DFT results

cubic indium sesquioxide, Sn$_{\mathrm{In}}$-V$_{\mathrm{In}}$, charge -1, spin 1/2, on the In site with 6 O at a mean 2.18 Å and the In site with 6 O at a mean 2.19 Å, about C1 symmetry, nucleus: In with 6 O at 2.12 to 2.23 Å, 4.7 Å from the atom with the most spin by HSE06 hybrid DFT (remark: this charge is never the stable one; the sign means little, as η is near 1) → e²Qq/h of ¹¹⁵In -112 MHz, electric field gradient asymmetry parameter 0.93
IGZO (space group P2/m), W$_{\mathrm{In}}$-V$_{\mathrm{Ga}}$, Ga and Zn ordered in rows, charge +2, spin 1, on the In site with 6 O at a mean 2.19 Å, about C1 symmetry, nucleus: In with 6 O at 2.11 to 2.29 Å, 4.99 Å from the atom with the most spin by HSE06 hybrid DFT → e²Qq/h of ¹¹⁵In 214 MHz, electric field gradient asymmetry parameter 0.71, ∫(ρ↑ − ρ↓) dV over the atom's Voronoi cell -0.001 electrons, local p-channel spin population (PAW-sphere projection) -0.001 electrons